DFT results

formula, system, method, remark, energy of the most strongly bound state found relative to the separated reactants [eV], E(separated products) − E(most strongly bound state found) [eV]
amorphous HfO2 with 6.7 F per nm², "ligand transfer F* + Al(CH3)3 → CH3* + AlF(CH3)2, which hands CH3 to a top Hf atom (originally bonded to 5 F and 1 O), 1.19 nm² cell", HSE06-D3(BJ)//r2SCAN+rVV10, "not checked against measurements; one patch of a glass that a learned potential made; the surface is metastable, as it has a lower form", -2.25, 2.40